With r²SCAN on r²SCAN+rVV10 geometries, we obtain for one Kr atom in amorphous SiO2 (low density) (diffusion bottleneck of a single cell, in an Si8O8 ring, centered 2.36 Å from the closest atom of the guest-free glass, closest contact d(Kr–O) = 2.78 Å) (remark: not checked against measurements; the glass is a bond-switching model) a permeation activation energy EP (maximum along the most favorable pathway through the glass, measured from the free gas) of 1.28 eV and a migration barrier from the lowest-energy site to the highest saddle point on the most favorable path through the glass of 1.35 eV.

With r²SCAN+rVV10, we obtain for one N2 molecule in organosilicate glass (SiCOH) with two methyl groups to three Si (modelled as Si27C18O45H54) (at one cell's bottleneck, centred 2.03 Å from the nearest atom of the undisturbed glass, closest contact N to H 2.57 Å) (remark: not checked against measurements; the glass is a bond-switching model; what the saddle joins is unconfirmed; one of the path's saddles is unconfirmed, so the barrier may be too low; the top is approximate, as no saddle converged) a permeation activation energy EP (maximum along the most favorable pathway through the glass, measured from the free gas) of 0.04 eV, a migration barrier from the lowest-energy site to the highest saddle point on the most favorable path through the glass of 0.23 eV and a ZPVE contribution to the permeation energy barrier of 0.03 eV.